{"formula": "unsupported 6-cation-layer ZrO2 (101) slab cleaved from the tetragonal P42/nmc phase", "case": "indexed on a 3.6 × 3.6 × 5.2 Å cell, bare, doped with 1 Ge for Zr per 45 Å² cell, dopants in the middle layers", "xc": "r²SCAN+rVV10", "remark": "not checked against measurements", "average effective coordination number of Ge": 4.0, "mean Ge–ligand bond length [Å]": 1.806, "average q_Bader(Ge) [e]": 2.46, "average change in bond vectors far from the dopants [Å]": 0.09}